*Ru(CH2CHCHCH) → *Ru + *CH2CHCHCH on Ru(10-15) was studied in RPBE//rev-vdW-DF2 (remark: this method puts whole depositions too far uphill), where its ΔrE for separately adsorbed species equals 0.69 eV.
the reaction Al(CH3)2I* → Al(CH3)I* + CH3* on Mo(111) was studied in optB88-vdW//rev-vdW-DF2 (remark: this method puts whole depositions too far uphill), where its ΔrE for separately adsorbed species equals 0.06 eV.